We ran transition-state theory on rev-vdW-DF2//r2SCAN+rVV10 on SiHCl3 adsorbed on amorphous SiO2 with 4.1 OH per nm² (1.45 nm² cell, gas at 10 Pa) (remark: not checked against measurements; one patch of a glass that a learned potential made; the slab has a lower form) and found that its log10(equilibrium coverage) of the molecularly adsorbed species at 250 °C, as a fraction of sites and with reactions neglected is -7.2. We ran HISS on chlorine substituting for oxygen in amorphous indium gallium zinc oxide (In:Ga:Zn = 1:4:1) (O site originally coordinated by three Ga atoms at 1.88, 1.89 and 2.00 Å) (remark: a learned potential made the glass; not checked against measurements; one site in one model; may include the glass's own relaxation; the ion has left its site, so it's more like an interstitial near a neutral vacancy; includes a lasting rearrangement of the glass) and found that its (1+/1−) level's depth below the conduction band minimum is -0.13 eV.